Simulation summary

Pd6TeSe7 in Cm / HSE06+D3(BJ) (remark: doubtful: it includes the strain energy of another functional's geometry) / energy of mixing from Pd3Te4 and Pd3Se4 in the R-3m structure 4.345 meV/atom
Pd3Te2Se2 in Cm / HSE06+D3(BJ) (remark: doubtful: it includes the strain energy of another functional's geometry) / energy of mixing from Pd3Te4 and Pd3Se4 in the R-3m structure -2.357 meV/atom